| compound | symmetry | case | functional | remark | result |
|---|---|---|---|---|---|
| orthorhombic tridymite (silicon(IV) oxide) | C222₁, #20 | -1% (001) biaxial strain | Vashishta (force field) | - | strain energy 0.607 meV/atom; direction-averaged in-plane stress σip (positive for tension) -0.689 GPa |
| SnSiO4 | P2 | +2.4% biaxial strain in the (100) plane | LAK | - | strain energy 2.223 meV/atom; direction-averaged in-plane stress σip (positive for tension) 1.427 GPa |
| Zr₂MnCoSe₂ | R3m, #160 | under biaxial strain of -3% in the (0001) plane, other dimensions fixed | MACE-MPA-0 (machine-learned potential) | - | strain energy 38.29 meV/atom; direction-averaged in-plane stress σip (positive for tension) -13.09 GPa |
| B₂PN | P-4m2, #115 | -0.8% (001) biaxial strain | PBEsol | - | strain energy 1.836 meV/atom; direction-averaged in-plane stress σip (positive for tension) -4.118 GPa |
| CdZn3Se4 | Pmm2 | +2.4% biaxial strain in the (100) plane | SevenNet-0 (machine-learned potential) | - | strain energy 7.973 meV/atom; direction-averaged in-plane stress σip (positive for tension) 2.100 GPa |
| BiSb | P2/c | +1% biaxial strain in the (001) plane | PBEsol | - | strain energy 2.254 meV/atom; direction-averaged in-plane stress σip (positive for tension) 1.085 GPa |
| MnCo4Ni3 | P-4m2 | -1.6% biaxial strain in the (100) plane | MEAM (force field) | - | strain energy 4.556 meV/atom; direction-averaged in-plane stress σip (positive for tension) -4.197 GPa |
| wurtzite cadmium(II) selenide | P6₃mc, #186 | under uniaxial strain of +2% in the [0001] direction | SCAN | - | strain energy 1.465 meV/atom; applied uniaxial stress (σ > 0 for tension) 1.089 GPa |
| Ga₃AlP₂As₂ | Cm, #8 | under uniaxial strain of -1.5% in the [001] direction | GFN1-xTB (tight binding) | - | strain energy 1.401 meV/atom; applied uniaxial stress (σ > 0 for tension) -1.349 GPa |
| ordered AlP₀.₅As₀.₅ | P3m1, #156 | under biaxial strain of -4.5% in the (11-20) plane, other dimensions fixed | SevenNet-0 (machine-learned potential) | - | strain energy 53.98 meV/atom; direction-averaged in-plane stress σip (positive for tension) -9.387 GPa |
| tin(IV) oxide | - | nanosheet, uniaxial strain εyy = +1%, y in-plane and ⊥ shortest lattice vector | rigid-ion Morse (force field) | - | strain energy 1.364 meV/atom; σ2D (uniaxial, tensile positive) 1.431 N/m |
| Ba₂ZrTiO₆ | Amm2, #38 | +1% (001) biaxial strain | rigid-ion Morse (force field) | doubtful | strain energy 2.812 meV/atom; direction-averaged in-plane stress σip (positive for tension) 3.215 GPa |
| C | - | sheet, -1% biaxial strain in its plane | MACE-MPA-0 (machine-learned potential) | - | strain energy 5.453 meV/atom; mean in-plane 2D stress (positive = tensile) -3.422 N/m |
| Ga₂InN₃ | P-3m1, #164 | under uniaxial strain of +2% in the [11-20] direction | PBE | - | strain energy 3.143 meV/atom; applied uniaxial stress (σ > 0 for tension) 4.673 GPa |
| ordered W₀.₅Mo₀.₅Al₅ | P312, #149 | under +2.25% shear between [11-20] and [1-100] | PBE | doubtful | strain energy 2.025 meV/atom |
| MnVP2 | Pmn21 | -1% uniaxial strain along [100] | PET-MAD-S 1.6 (machine-learned potential) | - | strain energy 1.071 meV/atom; applied uniaxial stress (σ > 0 for tension) -2.802 GPa |
| ordered Si₀.₅Ge₀.₂₅Sn₀.₂₅ | P3m1, #156 | under uniaxial strain of -1.6% in the [11-20] direction | PET-MAD-S 1.6 (machine-learned potential) | - | strain energy 2.113 meV/atom; applied uniaxial stress (σ > 0 for tension) -1.678 GPa |
| Zr2Mo5CrN8 | P2/m | +2.4% biaxial strain in the (001) plane | PET-OMat-S (machine-learned potential) | - | strain energy 15.58 meV/atom; direction-averaged in-plane stress σip (positive for tension) 9.466 GPa |
| SnGe₄STe₄ | R3m, #160 | under biaxial strain of +2.4% in the (0001) plane, other dimensions fixed | rev-vdW-DF2 | - | strain energy 9.911 meV/atom; direction-averaged in-plane stress σip (positive for tension) 2.400 GPa |
| Ti3HfCP3 | R3m | -4.5% uniaxial strain along [0001] | PET-OMat-S (machine-learned potential) | - | strain energy 15.72 meV/atom; applied uniaxial stress (σ > 0 for tension) -7.158 GPa |
| TiMn2 | P63/mmc | -1.5% uniaxial strain along [1-100] | PET-OMAD-S (machine-learned potential) | - | strain energy 1.246 meV/atom; applied uniaxial stress (σ > 0 for tension) -2.223 GPa |
| α-Zn3P2 | P42/nmc | +1.6% uniaxial strain along [100] | SevenNet-l3i5 (machine-learned potential) | - | strain energy 1.129 meV/atom; applied uniaxial stress (σ > 0 for tension) 1.175 GPa |
| Fe₂Pt₃PdNi₂ | Pmm2, #25 | under uniaxial strain of -0.8% in the [001] direction | EAM (force field) | - | strain energy 0.152 meV/atom; applied uniaxial stress (σ > 0 for tension) -0.476 GPa |
| ordered Mg₀.₂Zn₀.₈O | Cm, #8 | under biaxial strain of +1% in the (100) plane, other dimensions fixed | PET-OMAD-S (machine-learned potential) | - | strain energy 2.296 meV/atom; direction-averaged in-plane stress σip (positive for tension) 3.020 GPa |
| Th₂Sn₃Bi₃ | R-3m, #166 | under uniaxial strain of -1.5% in the [0001] direction | PBEsol | - | strain energy 1.753 meV/atom; applied uniaxial stress (σ > 0 for tension) -1.451 GPa |
| ordered Ta₀.₅Nb₀.₅Co₃ | P4/mmm, #123 | under uniaxial strain of +2% in the [100] direction | MACE-MPA-0 (machine-learned potential) | - | strain energy 3.177 meV/atom; applied uniaxial stress (σ > 0 for tension) 4.195 GPa |
| PbSiC₂ | P3m1, #156 | -1.5% (10-10) biaxial strain | PET-OMat-S (machine-learned potential) | - | strain energy 6.753 meV/atom; direction-averaged in-plane stress σip (positive for tension) -5.138 GPa |
| antifluorite Na2S | Fm-3m | +0.8% biaxial strain in the (001) plane | PET-OMat-S (machine-learned potential) | - | strain energy 0.548 meV/atom; direction-averaged in-plane stress σip (positive for tension) 0.466 GPa |
| ordered Mg₀.₅Hg₀.₅S | R3m, #160 | -1.5% (0001) biaxial strain | PBEsol | - | strain energy 3.439 meV/atom; direction-averaged in-plane stress σip (positive for tension) -1.493 GPa |
| HfPtSe₃Te | - | nanosheet, +0.8% equibiaxial in-plane strain | PBEsol | - | strain energy 0.932 meV/atom; mean in-plane 2D stress (positive = tensile) 0.563 N/m |
| Li₆CdIn₅ | P3m1, #156 | under biaxial strain of -2.4% in the (0001) plane, other dimensions fixed | PBEsol | - | strain energy 9.441 meV/atom; direction-averaged in-plane stress σip (positive for tension) -3.186 GPa |
| GaAlB2N4 | P3m1 | -3% biaxial strain in the (0001) plane | PET-MAD-S 1.6 (machine-learned potential) | - | strain energy 30.53 meV/atom; direction-averaged in-plane stress σip (positive for tension) -20.59 GPa |